orthorhombic silicon carbodiimide nitride (Aea2), substitutional Bi on the C site (Bi_{C})
functional: DD-RSH-CAM
remark: this charge state isn't settled
dNN(Bi–N) at q = -2: 2.03 Å
distance of the Bi atom from the lattice site, charge -2: 1.31 Å
dNN(Bi–N) at q = -3: 2.01 Å
distance of the Bi atom from the lattice site, charge -3: 1.04 Å